Calculated properties

DFT (r2SCAN) run on wz-GaN:Sr,Si with 25% Sr and 25% Si as percentages of all cation sites, zero external stress, random alloy modelled by one Ga24Sr12Si12N48 SQS, no domain walls (remark: not checked against measurements) finished: piezoelectric tensor component e31 = -0.34 C m⁻², piezoelectric tensor component e15 = -0.23 C m⁻², thin-film piezoelectric stress constant e31,f (clamped) = -0.17 C m⁻²